Calculations on the (1 0 0) surface plane of ordered W0.5Mo0.5Si2 in Cmmm, No. 65 (4.5 Å film) with GGA-PBE yield a density of states within about 0.2 eV of the Fermi energy of 0.687 states/eV per atom.

Calculations on TaInSe2 in P-6m2, No. 187 with GGA-PBEsol yield a density of states within about 0.2 eV of the Fermi energy of 0.371 states/eV per atom and an average v_F of 4.901 10⁵ m/s.

With GGA-PBEsol, we obtain for the (100) surface of TiTaGe2Si2 in C2 (8.6 Å film) a density of states within about 0.2 eV of the Fermi energy of 0.560 states/eV per atom.

With GGA-PBE, we obtain for the (11-20) surface of L11 NiCu in R-3m (5.0 Å film) a density of states within about 0.2 eV of the Fermi energy of 1.294 states/eV per atom, a spin polarization near the Fermi level of -67.17 % and a largest on-site spin moment of 0.558 μ_B.